crystal & space group & case & functional & remark & result \\
\hline
4H-SiC & - & Ta atom occupying a C lattice site, 4H crystal with 1E20 cm-3 defects of charge +2 and spin 2S = 1, Ta sitting off the k-type C lattice site, carrier-phonon scattering omitted & r2SCAN + T-matrix and Boltzmann transport & this method missed its lab check on dopants that give free carriers; the defect's scattering is probably a little low; leaves out scattering by the defect's spin or reorientation & mean defect-induced phonon scattering rate at 2 THz 7.3 ns⁻¹; mean defect-induced phonon scattering rate at 3 THz 590 ns⁻¹; mean defect-induced phonon scattering rate at 4 THz 270 ns⁻¹; mean defect-induced phonon scattering rate at 6 THz 120 ns⁻¹; mean defect-induced phonon scattering rate at 8 THz 210 ns⁻¹; mean defect-induced phonon scattering rate at 12 THz 240 ns⁻¹ \\
cubic diamond (C) & - & substitutional I, q = +2, 1 unpaired spin, defect density 1e20 cm⁻³, without phonon-carrier scattering & HSE06 (partly with r2SCAN force constants) + T-matrix and Boltzmann transport & the same calculation in r2SCAN missed its lab check on dopants that give free carriers; leaves out scattering by the defect's spin or reorientation; from a small supercell, whose images affect the defect strongly & mean defect-induced phonon scattering rate at 4 THz 91 ns⁻¹; mean defect-induced phonon scattering rate at 6 THz 660 ns⁻¹; mean defect-induced phonon scattering rate at 8 THz 170 ns⁻¹; mean defect-induced phonon scattering rate at 12 THz 170 ns⁻¹; mean defect-induced phonon scattering rate at 16 THz 180 ns⁻¹; mean defect-induced phonon scattering rate at 24 THz 150 ns⁻¹ \\
beta-Ga₂O₃ & C2/m & C in an interstitial position, +4 charge state, 1 × 10²⁰ defects per cm³, excluding phonon scattering by free carriers & PBEsol (partly with r2SCAN force constants) + T-matrix and Boltzmann transport & the same calculation in r2SCAN missed its lab check on dopants that give free carriers; the defect's scattering is probably a little low; the longest shear waves are probably too slow; rough, as a distortion around the defect is nearly unstable & mean defect-induced phonon scattering rate at 1 THz 450 ns⁻¹ \\
zinc-blende InP & F-43m & W on In's site, neutral, 1 unpaired electron, 1e20 defects/cm³ & HSE06 (partly with r2SCAN force constants) + T-matrix and Boltzmann transport & the same calculation in r2SCAN missed its lab check; leaves out scattering by the defect's spin or reorientation; from a small supercell, whose images affect the defect strongly & mean defect-induced phonon scattering rate at 0.5 THz 0.031 ns⁻¹; mean defect-induced phonon scattering rate at 1 THz 0.59 ns⁻¹; mean defect-induced phonon scattering rate at 1.5 THz 13 ns⁻¹; mean defect-induced phonon scattering rate at 2 THz 50 ns⁻¹; mean defect-induced phonon scattering rate at 3 THz 39 ns⁻¹ \\
ZnInGaO₄ & R3m & La atom occupying a Zn lattice site, ordered approximant, net defect charge +1 e, 1×10²⁶ defects/m³, e-ph scattering omitted & HSE06 (partly with r2SCAN force constants) + T-matrix and Boltzmann transport & the same calculation in r2SCAN missed its lab check on dopants that give free carriers; the defect's scattering is probably a little low; the real, disordered material conducts heat much less well & mean defect-induced phonon scattering rate at 0.5 THz 0.27 ns⁻¹; mean defect-induced phonon scattering rate at 1 THz 7.5 ns⁻¹; mean defect-induced phonon scattering rate at 1.5 THz 160 ns⁻¹; mean defect-induced phonon scattering rate at 2 THz 210 ns⁻¹ \\
rutile SnO₂ & P4₂/mnm & Se atom occupying an O lattice site, charge q = 0, with off-site relaxation of Se, n_def = 1×10²⁰ cm⁻³ & PBEsol (partly with r2SCAN force constants) + T-matrix and Boltzmann transport & the same calculation in r2SCAN missed its lab check & mean defect-induced phonon scattering rate at 1.5 THz 2.4 ns⁻¹; mean defect-induced phonon scattering rate at 2 THz 15 ns⁻¹; mean defect-induced phonon scattering rate at 3 THz 80 ns⁻¹; mean defect-induced phonon scattering rate at 4 THz 73 ns⁻¹; mean defect-induced phonon scattering rate at 6 THz 83 ns⁻¹; mean defect-induced phonon scattering rate at 8 THz 130 ns⁻¹ \\
Ge & - & Co in an interstitial position, q = +1, S = 2/2, without phonon–carrier scattering, n_def = 1×10²⁰ cm⁻³ & PBEsol (partly with r2SCAN force constants) + T-matrix and Boltzmann transport & the same calculation in r2SCAN missed its lab check on dopants that give free carriers; leaves out scattering by the defect's spin or reorientation; the host's gap nearly or wholly closes in this functional; sensitive to a small gap between the defect's levels & mean defect-induced phonon scattering rate at 0.5 THz 0.035 ns⁻¹; mean defect-induced phonon scattering rate at 1 THz 0.97 ns⁻¹; mean defect-induced phonon scattering rate at 1.5 THz 59 ns⁻¹; mean defect-induced phonon scattering rate at 2 THz 62 ns⁻¹; mean defect-induced phonon scattering rate at 3 THz 73 ns⁻¹; mean defect-induced phonon scattering rate at 4 THz 7.4 ns⁻¹ \\